First-principles data

ordered Mg₀.₂Cd₀.₈Cu [P4/mmm]
functional: DFT (r2SCAN)
density ρ: 8.45 g/cm^3
decomposition energy (negative if stable): 78 meV per atom
crystal binding energy relative to isolated atoms: 2.52 eV atom⁻¹
N(EF): 0.25 per eV per atom

Zn3Te2Se [Cc]
functional: r²SCAN+rVV10
net magnetic moment μ: 0.0 μB/atom

SnGe7B24 [Cm], (130) surface
functional: DFT (r2SCAN)
remark: may be polar
surface energy: 2.1 J m⁻²

CrThAsO6 [P-31c], (10-13) surface
functional: r²SCAN+U
surface energy: 1.4 J m⁻²